{"compound": "ordered Mg₀.₇₅Zn₀.₂₅O", "space_group": "#166", "system": "(112̄0) surface, film thickness 7.5 Å", "method": "DFT-r2SCAN", "E_surf [J/m²]": 2.28}
{"compound": "ordered Sn₀.₅Ge₀.₅Bi₂Te₄", "space_group": "#12", "system": "sheet, thickness of 2 layers", "method": "DFT (LDA)", "remark": "doubtful", "hole conductivity effective mass (directional harmonic mean) [m_e]": 0.387}
{"compound": "ordered YSc₀.₅In₀.₅N₂", "space_group": "#119", "method": "MACE-MPA-0 (machine-learned potential)", "heat of formation [eV atom⁻¹]": -1.24}
{"compound": "wurtzite ZnTe", "space_group": "P63mc", "system": "(11-20) surface, 8.7 Å film", "method": "DFT-PBE", "E_surf [J/m²]": 0.20, "expt.": "ZnTe (F-43m): surface energy = 0.56 J/m² ((110) face, fracture energy, fracture experiments)"}
{"compound": "AlSc₂Ga₃P₅N", "space_group": "#157", "method": "DFT-PBEsol", "heat of formation [eV atom⁻¹]": -0.49}
{"compound": "ordered In₀.₅Ga₀.₅S", "space_group": "#164", "system": "sheet, thickness of 3 layers", "method": "PBEsol+D3", "me* [m_e]": 0.19}
{"compound": "Li₂SbAsO₆", "space_group": "#146", "method": "mBJ", "me* [m_e]": 0.61}
{"compound": "NbSnS4", "space_group": "P2/m", "system": "sheet, 2 layers", "method": "PBE+D3(BJ)", "work function [eV]": 5.69}
{"compound": "ZrN", "space_group": "P63/mmc", "system": "(10-10) surface, 5.5 Å film", "method": "DFT (LDA)", "work function [eV]": 3.73, "expt.": "ZrN (Fm-3m): work function = 3.9 eV"}
{"compound": "Cd₃Na₂S₄", "space_group": "#215", "system": "neutral Naᵢ center, 36-atom supercell", "method": "DFT-PBEsol", "maximum change in position of a host atom [Å]": 0.166}
{"compound": "ordered NiPt₃Ge₀.₅Si₁.₅", "space_group": "#6", "method": "DFT (LDA)", "V/N [Å3/atom]": 13.9}
{"compound": "ordered GaP₀.₈Sb₀.₂", "space_group": "#119", "system": "(100) surface, film thickness 5.9 Å", "method": "DFT-PBEsol", "E_surf [J/m²]": 0.79}
{"compound": "FeTa₃", "space_group": "#225", "method": "DFT-PBEsol", "bulk modulus B [GPa]": 226}
{"compound": "Al₅InN₆", "space_group": "#8", "system": "Ga_Al center (site 4 of 5), 1/10 substitution", "method": "DFT-PBE", "remark": "doubtful: it includes the strain energy of another functional's geometry", "substitution energy [eV]": 1.80}
{"compound": "RhCo", "space_group": "P-6m2", "system": "(11-20) surface, 5.3 Å film", "method": "DFT-PBE", "E_surf [J/m²]": 2.32}
{"compound": "ordered WS₀.₂₅Se₁.₇₅", "space_group": "#8", "system": "sheet, number of layers: 1", "method": "DFT (LDA)", "remark": "doubtful: it includes the strain energy of another functional's geometry", "heat of formation [eV atom⁻¹]": -0.53}